| compound | system | functional | remark | result |
|---|---|---|---|---|
| Ru(CH2C(CH)CH2)(cymene) adsorbed on Ru(0001) | cymene: p-cymene | rev-vdW-DF2 | this method missed its lab check | formation energy (against Ru(s), CH4(g) and H2(g)) 10.29 eV |
| SiO<sub>2</sub>/Si(111) interface with a nearby oxygen vacancy | 2.5 Å deep in amorphous SiO<sub>2</sub> measured from interface 2, site bonded to 2 Si atoms, Fermi level at the VBM of Si, O<sub>2</sub> molecules as reservoir | HISS | one site in one model; a lower state of another sort isn't counted; not checked against measurements | formation energy (charge +1) 7.80 eV |
| bare Mo(110) surface | reaction Mo(PhEt)2 → C16H19Mo* + H* (by C-H scission; Mo(PhEt)2 = bis(ethylbenzene)molybdenum) at a full inhibitor layer of bis(dimethylamino)dimethylsilane (bound by SiMe2(NMe2)2 → SiC6H17N2* + ½ H2; 2.0 per nm²), 1.54 nm² supercell | optB88-vdW//r2SCAN+rVV10 | not checked against measurements; the inhibitors move aside, over an unknown barrier | activation barrier (from the adsorbed state) 1.60 eV |
| amorphous Ga-Zn oxide (Ga:Zn = 1:5) | Zn atom (bonded to 4 O; 3.89 Å from the defect) (the higher in coupling of 2 such) at interstitial H (charge +1; as a hydroxyl; nearest metals Zn at 2.6 Å, Zn at 2.7 Å, Zn at 2.8 Å, Zn at 3.0 Å and Zn at 3.0 Å) | LAK on r2SCAN geometries | such values missed their lab check; a learned potential made the glass; includes a lasting rearrangement of the glass | quadrupole coupling C_Q of ⁶⁷Zn 17.8 MHz |